At the GLLB-SC level, ZnCd2WN4 (space group Pc) (-0.75% biaxial strain in the (001) plane) shows an average electron effective mass of 0.70 m_0.

At the GGA-PBEsol level, monoclinic CdHfSi2O7 (space group C2) (under biaxial strain of -1.6% in the (100) plane) shows an average electron effective mass of 0.47 m_0.

At the SCAN level, GeSn5N8 (space group F-43m) (-3% uniaxial strain along [001]) shows an average electron effective mass of 0.13 m_0.

At the GGA-PBEsol level, cubic perovskite CaSnO3 (space group Pm-3m) shows an average electron effective mass of 0.22 m_0.

According to DFT-LDA, rhombohedral PbCdSe2 (space group R-3m) has an average electron effective mass of 0.19 m_0.

At the PBE+D3(BJ) level, LiCH3O3 (space group Pna21) (-0.5% biaxial strain in the (001) plane) (remark: doubtful) shows an average electron effective mass of 3.04 m_0.

According to r2SCAN meta-GGA, orthorhombic SnWO5 (space group Pmc2_1) (uniaxial ε_[001] = +2%, ε_⊥ = 0) has an average electron effective mass of 1.45 m_0.

At the BLYP+U level, tetragonal Li2TaAsO6 (space group P4/m) shows an average electron effective mass of 0.32 m_0.

According to GGA-PBE, Zn5S3Se2 (space group Cm) (+2% uniaxial strain along [001]) has an average electron effective mass of 0.13 m_0.

At the GGA-PBE level, rhombohedral ordered In0.2Ga0.8N (space group R3m) shows an average electron effective mass of 0.09 m_0.

According to GGA-PBEsol, orthorhombic BaTiS2H2 (space group Pmm2) (using the BaTiSe2H2 cell parameters) has an average electron effective mass of 0.89 m_0.

At the PBE+U level, monoclinic divanadium pentoxide (space group C2/m) (remark: doubtful: it relaxed to a cell whose proportions differ from the given one's by over 8%) shows an average electron effective mass of 3.07 m_0.

According to vdW-DF2, trigonal ordered W0.5Mo0.5Se0.25Te1.75 (space group P3m1) (remark: doubtful) has an average electron effective mass of 0.63 m_0.

At the GGA-PBE level, In2Sc3N5 (space group Immm) (remark: doubtful) shows an average electron effective mass of 0.47 m_0.

At the GGA-PBE level, rhombohedral B6N5P (space group R3) (under biaxial strain of -3.6% in the (0001) plane) shows an average electron effective mass of 0.40 m_0.

At the GGA-PBE level, rhombohedral Zn3GaAlO6 (space group R3m) (uniaxially strained by -1.5% along [0001]) shows an average electron effective mass of 0.24 m_0.

According to GGA-PBE, Ge5SiN8 (space group R-3m) (+2.25% biaxial strain in the (11-20) plane) (remark: doubtful) has an average electron effective mass of 0.19 m_0.

At the GGA-PBEsol level, rhombohedral ordered Sc0.4In0.2Al0.4N (space group R3m) shows an average electron effective mass of 0.46 m_0.

According to GFN1-xTB (tight binding), orthorhombic GaB3N3P (space group Pmm2) (external pressure of 8 GPa) has an average electron effective mass of 0.56 m_0.

At the PW91 level, cubic caesium lead bromide (space group Pm-3m) (uniaxial ε_[111] = +1.6%, ε_⊥ = 0) shows an average electron effective mass of 0.23 m_0.

At the GGA-PBEsol level, Y3Sc2Al3N8 (space group Cm) shows an average electron effective mass of 0.28 m_0.

At the GGA-PBEsol level, tetragonal ordered SrHf0.5Ti0.5O3 (space group P4/mmm) shows an average electron effective mass of 0.61 m_0.

At the GGA-PBEsol level, Hf3TiO8 (space group Cmmm) shows an average electron effective mass of 1.30 m_0.

At the GGA-PBE level, rhombohedral ordered KTa0.5Nb0.5O3 (space group R3m) (remark: doubtful) shows an average electron effective mass of 0.63 m_0.